{"formula": "Ca8Cu8BiP7", "sg": "P-6m2", "xc": "r2SCAN", "ρ_calc [g/cm³]": 4.53, "ΔE vs. competing phases [meV atom⁻¹]": 33, "atomization energy per atom [eV per atom]": 3.99, "total density of states (TDOS) at E_F [per eV per atom]": 0.05}
{"formula": "Sc5Te6", "sg": "C2/m", "xc": "r2SCAN+rVV10", "ρ_calc [g/cm³]": 5.57, "ΔE vs. competing phases [meV atom⁻¹]": 29, "atomization energy per atom [eV per atom]": 4.70, "total density of states (TDOS) at E_F [per eV per atom]": 0.58}